Computed values

compound & system & method & remark & ground-state IAO charge of Zn [e] \\
\hline
amorphous HfO2 on amorphous In3GaZn2O8 & Zn atom (bonded to 3 O at 1.82 to 1.93 Å; 3.4 Å from the defect's centre; 1.6 Å into the amorphous In3GaZn2O8 from the interface) at an O vacancy with 2 Al in place of 2 Hf beside it (charge 0; 1.1 Å into the amorphous HfO2 from the interface) in a stack & HSE06 hybrid DFT & one small model of the interface; includes a wider rearrangement of the stack; atoms move off their sites & 1.52 \\